First-principles data

Calculations on Ba2Zr6BBr17 [I4/m] with r²SCAN+rVV10 yield a VB1–VB2 splitting of 0.00 eV.
Calculations on BaSiTeO6 [P-31c] with r2SCAN yield a VB1–VB2 splitting of 0.00 eV.
Calculations on C12H12Br4O2 [C2/c] with r²SCAN+rVV10 yield a VB1–VB2 splitting of 0.21 eV.
With r2SCAN, we obtain for AgGaGe2O6 [C2/c] a VB1–VB2 splitting of 0.07 eV.